sodium lead thallium bromide (NaPbTlBr6) (P312, No. 149) by DFT-HSE06 => theoretical direct band gap 2.433 eV, shear modulus (VRH average) 4.57 GPa, polycrystalline Young's modulus (Hill) 12.34 GPa, single-crystal elastic constant C11 24.63 GPa, single-crystal elastic constant C12 14.54 GPa, single-crystal elastic constant C13 8.32 GPa
zinc palladium silicide (ZnPd2Si2) (C2/m, No. 12) by r2SCAN-L => electronic density of states near the Fermi level (within about 0.4 eV) 0.317 states/eV per atom